First-principles data

With ωB97M-V/SMD//B3LYP-D4, we obtain for the Al–O cleavage reaction Al(OH)₂(H₂O)–OSi(OH)₃ + H₂O₂ in water (aluminum silicate cluster model, O–O bond unbroken) (pathway with the entering group first bound to the metal, at 1 M etchant with 3 more explicit waters) (remark: this method missed its lab check; the metal has fewer neighbors than in many solids, so may react far more easily than its film; the metal may hold too few waters; ωB97M-V's barriers on metals are below measured ones; forms with a further bridge, which can be much lower, were left out) a Gibbs energy barrier at 25 °C (largest rise from the reactants or any minimum reached first) of 47.7 kJ/mol and a log10 of the Eyring rate per bond in s⁻¹ (25 °C, 1 mol/L of etchant) of 4.4.
With r2SCAN-D4/SMD//B3LYP-D4, we obtain for GeH(SiH₃)₂-H + H₂O₂ + HF in water, oxidation at the Ge-H bond (cluster model of SiGe) (3 additional explicit water molecules, 1 M preassociated etchant, single-step oxidation) (remark: this method missed its lab check; B3LYP-D4 and ωB97M-V disagree, so the saddle may be misplaced; ωB97M-V's barriers for Ge and SiGe are far above those from measured etch rates) a Gibbs energy barrier at 25 °C (largest rise from the reactants or any minimum reached first) of 80.9 kJ/mol and a log10 of the Eyring rate per bond in s⁻¹ (25 °C, 1 mol/L of preassociated etchant) of -1.4.
With LC-ωPBE-D3(BJ)/SMD//B3LYP-D4, we obtain for the aqueous cleavage of the Si-O bond of Si(OSiH3)F2-OSiH3 (a cluster model of SiO2) by HF2⁻ (6 further explicit waters, etchant at 1 mol/L, associative path) (remark: this method missed its lab check) a Gibbs energy barrier at 25 °C (largest rise from the reactants or any minimum reached first) of 37.2 kJ/mol and a log10 of the Eyring rate per bond in s⁻¹ (25 °C, 1 mol/L of etchant) of 6.3.
Calculations on aqueous hydrolysis of the Si–O bond in the Ti silicate model cluster SiF₃-OTi(OH)₃ with the assistance of H₃PO₄ (associative pathway, 3 additional explicit waters, etchant concentration 1 mol/L) with ωB97M-V/C-PCM//B3LYP-D4 (remark: this method missed its lab check; the metal has fewer neighbors than in many solids, so may react far more easily than its film; the metal may hold too few waters; forms with a further bridge, which can be much lower, were left out) yield a Gibbs energy barrier at 25 °C (largest rise from the reactants or any minimum reached first, even off the path) of 62.5 kJ/mol and a log10 of the Eyring rate per bond in s⁻¹ (25 °C, 1 mol/L of etchant) of 1.8.
Calculations on the aqueous cleavage of the Si-O bond of Si(OSiH3)3-OSiH3 (a cluster model of SiO2) by H3PO4 with H3O⁺ (3 further explicit waters, etchant at 1 mol/L, its parts already together, associative path) with LC-ωPBE-D3(BJ)/SMD//B3LYP-D4 (remark: this method missed its lab check) yield a Gibbs energy barrier at 25 °C (largest rise from the reactants or any minimum reached first) of 75.9 kJ/mol and a log10 of the Eyring rate per bond in s⁻¹ (25 °C, 1 mol/L of preassociated etchant) of -0.5.
Calculations on the Ti–N bond-breaking step in wet etching of surface-oxidized titanium nitride by aqueous HF with H₃O⁺ (TiF₃-NHTi(OH)₃ cluster) (3 additional H2O treated explicitly, pre-associated etchant at 1 mol dm⁻³, initial addition of the new group to the metal as an alternative to the lowest route found) with ωB97M-V/C-PCM//B3LYP-D4 (remark: this method missed its lab check; the metal has fewer neighbors than in many solids, so may react far more easily than its film; the metal may hold too few waters; ωB97M-V's barriers on metals are below measured ones; forms with a further bridge, which can be much lower, were left out) yield a Gibbs energy barrier at 25 °C (largest rise from the reactants or any minimum reached first) of 34.7 kJ/mol.
Calculations on the aqueous cleavage of the Si-O bond of Si(CH3)(OH)2-OSi(OH)3 (a cluster model of a low-k organosilicate) by HF with HCl (3 further explicit waters, etchant at 1 mol/L, its parts already together, associative path) with ωB97M-V/SMD//B3LYP-D4 (remark: this method missed its lab check) yield a Gibbs energy barrier at 25 °C (largest rise from the reactants or any minimum reached first) of 42.3 kJ/mol and a log10 of the Eyring rate per bond in s⁻¹ (25 °C, 1 mol/L of preassociated etchant) of 5.4.
Calculations on aqueous-phase H₂SO₅ oxidation of the Si-H bond, with Si(OSiH₃)₂(SiH₃)-H as a cluster model of the native oxide of silicon (cluster + 3 explicit waters, 1 mol dm⁻³ etchant as a preassociated complex, competing non-lowest path, single-step oxidation) with LC-ωPBE-D3(BJ)/SMD//B3LYP-D4 (remark: this method missed its lab check) yield a Gibbs energy barrier at 25 °C (largest rise from the reactants or any minimum reached first) of 142.4 kJ/mol.
With LC-ωPBE-D3(BJ)/SMD//B3LYP-D4, we obtain for F⁻ attack on a MoO₂(OH)-OMoO₂OH cluster representing MoO₃ with Mo–O bond rupture in aqueous medium (pathway with the entering group first bound to the metal, at 1 M etchant with 4 more explicit waters) (remark: this method missed its lab check; the metal has fewer neighbors than in many solids, so may react far more easily than its film; the metal may hold too few waters; ωB97M-V's barriers on metals are below measured ones; forms with a further bridge, which can be much lower, were left out) a Gibbs energy barrier at 25 °C (largest rise from the reactants or any minimum reached first) of 40.0 kJ/mol and a log10 of the Eyring rate per bond in s⁻¹ (25 °C, 1 mol/L of etchant) of 5.8.
With ωB97M-V/C-PCM//B3LYP-D4, we obtain for the cleavage of the Si–O bond in the cluster model Si(NH₂)(OH)₂–OSiH₃ of silicon oxynitride by HF with H₃PO₄ in water (extra explicit H2O: 3, etchant: 1 mol/L, preassociated, mechanism: associative, path: alternative to lowest found) (remark: this method missed its lab check) a Gibbs energy barrier at 25 °C (largest rise from the reactants or any minimum reached first) of 73.2 kJ/mol.
With ωB97M-V/C-PCM//B3LYP-D4, we obtain for Si-Cl scission by HF₂⁻ (aq., Si(SiH₃)₃-Cl cluster for post-halogen-etch Si) (associative pathway, 6 additional explicit waters, etchant concentration 1 mol/L) (remark: this method missed its lab check; rough, as its top isn't a saddle) a Gibbs energy barrier at 25 °C (largest rise from the reactants or any minimum reached first) of 52.4 kJ/mol and a log10 of the Eyring rate per bond in s⁻¹ (25 °C, 1 mol/L of etchant) of 3.6.
With ωB97M-V/SMD//B3LYP-D4, we obtain for the aqueous reaction in which HBr breaks the Sn-O bond of the Sn(CH₃)(OH)₂-OSn(OH)₂CH₃ cluster (a model for a tin-oxo metal oxide resist) (3 extra explicit H2O, [preassociated etchant] = 1 M, via initial coordination of the entering group to the metal) (remark: this method missed its lab check; the metal has fewer neighbors than in many solids, so may react far more easily than its film; the metal may hold too few waters; ωB97M-V's barriers on metals are below measured ones; forms with a further bridge, which can be much lower, were left out) a Gibbs energy barrier at 25 °C (largest rise from the reactants or any minimum reached first) of 21.7 kJ/mol and a log10 of the Eyring rate per bond in s⁻¹ (25 °C, 1 mol/L of preassociated etchant) of 9.0.
With r2SCAN-D4/SMD//B3LYP-D4, we obtain for the reaction of SiH(OH)₂-H with F⁻ in water that breaks the Si–H bond (extra explicit waters: 3, etchant: 1 M, mechanism: associative, path: alternative to the lowest found) (remark: this method missed its lab check) a Gibbs energy barrier at 25 °C (largest rise from the reactants or any minimum reached first) of 52.5 kJ/mol.
Calculations on H₃PO₄-assisted hydrolysis of the Si–O bond in Si(CH₃)₂F-OSiH₃ (a low-k organosilicate cluster model) in aqueous solution (associative pathway, 3 additional explicit waters, etchant concentration 1 mol/L) with ωB97M-V/C-PCM//B3LYP-D4 (remark: this method missed its lab check) yield a Gibbs energy barrier at 25 °C (largest rise from the reactants or any minimum reached first) of 92.8 kJ/mol and a log10 of the Eyring rate per bond in s⁻¹ (25 °C, 1 mol/L of etchant) of -3.5.
Calculations on the wet-etch step in which HF₂⁻, with NH₄⁺ present, breaks the Si-Si bond of SiH-Si at a corner of a ten-atom silicon cluster terminated by H (cluster model of the (111) Si face), in aqueous solution (microsolvated by 3 additional H2O, c(preassociated etchant) = 1 mol/L, associative path) with LC-ωPBE-D3(BJ)/SMD//B3LYP-D4 (remark: this method missed its lab check; rough, as its top isn't a saddle) yield a Gibbs energy barrier at 25 °C (largest rise from the reactants or any minimum reached first) of 140.8 kJ/mol and a log10 of the Eyring rate per bond in s⁻¹ (25 °C, 1 mol/L of preassociated etchant) of -11.9.
Calculations on aqueous Zn-Se scission with HF as the etching species (Zn(OH)(H₂O)₂-SeH cluster for ZnSe) (pathway with the entering group first bound to the metal, at 1 M etchant with 3 more explicit waters) with PBE0-D3(BJ)/SMD//B3LYP-D4 (remark: this method missed its lab check; the metal has fewer neighbors than in many solids, so may react far more easily than its film; the metal may hold too few waters; ωB97M-V's barriers on metals are below measured ones) yield a Gibbs energy barrier at 25 °C (largest rise from the reactants or any minimum reached first) of 59.1 kJ/mol and a log10 of the Eyring rate per bond in s⁻¹ (25 °C, 1 mol/L of etchant) of 2.4.
Calculations on the aqueous oxidation of the Si-As bond of SiH2(OH)-AsH2 (a cluster model of arsenic-doped silicon) by H2O2 with HF (3 further explicit waters, etchant at 1 mol/L, its parts already together, a second alternative to the lowest path found, multistep oxidation) with ωB97M-V/SMD//B3LYP-D4 (remark: this method missed its lab check; probably too high, as this functional overestimates saddles with a long O-O bond) yield a Gibbs energy barrier at 25 °C (largest rise from the reactants or any minimum reached first) of 119.5 kJ/mol.
Calculations on the aqueous cleavage of the In-O bond of In(OH)2(H2O)-OSn(OH)3 (a cluster model of an oxide of In, Ga, Zn or Sn, such as IGZO or ITO) by H2O2 (keeping its O-O bond) (alternative path (not the lowest found) with the incoming ligand adding to the metal first, 3 extra explicit waters, 1 M etchant) with ωB97M-V/C-PCM//B3LYP-D4 (remark: this method missed its lab check; the metal has fewer neighbors than in many solids, so may react far more easily than its film; the metal may hold too few waters; ωB97M-V's barriers on metals are below measured ones; forms with a further bridge, which can be much lower, were left out) yield a Gibbs energy barrier at 25 °C (largest rise from the reactants or any minimum reached first) of 61.4 kJ/mol.
With LC-ωPBE-D3(BJ)/SMD//B3LYP-D4, we obtain for the SiH₃-SnH₃ + CH3C(O)OOH reaction in water (Si-Sn bond oxidation, cluster model of SiGeSn) (3 further explicit waters, etchant at 1 mol/L, a second alternative to the lowest path found, multistep oxidation) (remark: this method missed its lab check; rough, as a constrained structure stands in for a saddle) a Gibbs energy barrier at 25 °C (largest rise from the reactants or any minimum reached first) of 136.4 kJ/mol.
With ωB97M-V/SMD//B3LYP-D4, we obtain for the aqueous cleavage of the Hf-O bond of Hf(OH)F2-OHf(OH)3 (a cluster model of HfO2) by H3PO4 (3 further explicit waters, etchant at 1 mol/L, a path on which the metal first binds the new group) (remark: this method missed its lab check; the metal has fewer neighbors than in many solids, so may react far more easily than its film; the metal may hold too few waters; ωB97M-V's barriers on metals are below measured ones; forms with a further bridge, which can be much lower, were left out) a Gibbs energy barrier at 25 °C (largest rise from the reactants or any minimum reached first, even off the path) of 56.5 kJ/mol and a log10 of the Eyring rate per bond in s⁻¹ (25 °C, 1 mol/L of etchant) of 2.9.
With LC-ωPBE-D3(BJ)/SMD//B3LYP-D4, we obtain for hydrolysis of the Si–O bond in the SiO₂ cluster model Si(OSiH₃)₂(OH)-OH by H2O in aqueous solution (+3 explicit H2O, pure H2O, associative, not the lowest path found) (remark: this method missed its lab check) a Gibbs energy barrier at 25 °C (largest rise from the reactants or any minimum reached first) of 89.4 kJ/mol.
With LC-ωPBE-D3(BJ)/SMD//B3LYP-D4, we obtain for splitting of Si(OSiH₃)(OH)₂–CH₃ (a cluster mimicking low-k organosilica) at the Si–C bond by NH₂O⁻ under aqueous conditions (3 additional explicit H₂O, etchant at 1 mol L⁻¹, alternative pathway (direct, no adduct) rather than the lowest found) (remark: this method missed its lab check) a Gibbs energy barrier at 25 °C (largest rise from the reactants or any minimum reached first) of 156.4 kJ/mol.
Calculations on the reaction of the HF₂⁻ anion with SiH₂(GeH₃)–GeH₃ (model compound for SiGe) that cleaves the Si–Ge linkage in water (no additional explicit waters, 1 M etchant, associative pathway) with DLPNO-CCSD(T)/CBS//B3LYP-D4 plus ωB97M-V/SMD solvation (remark: this method missed its lab check; with so few waters the barrier may be far off; ωB97M-V's barriers for Ge and SiGe are far above those from measured etch rates) yield a Gibbs energy barrier at 25 °C (largest rise from the reactants or any minimum reached first) of 62.7 kJ/mol and a log10 of the Eyring rate per bond in s⁻¹ (25 °C, 1 mol/L of etchant) of 1.8.
With ωB97M-V/C-PCM//B3LYP-D4, we obtain for the aqueous cleavage of the Si-O bond of Si(OH)3-OC(O)CH3 (a cluster model of deposited SiO2) by water (helped by H3PO4) (associative pathway, 3 additional explicit waters, etchant concentration 1 mol/L) (remark: this method missed its lab check) a Gibbs energy barrier at 25 °C (largest rise from the reactants or any minimum reached first) of 51.4 kJ/mol and a log10 of the Eyring rate per bond in s⁻¹ (25 °C, 1 mol/L of etchant) of 3.8.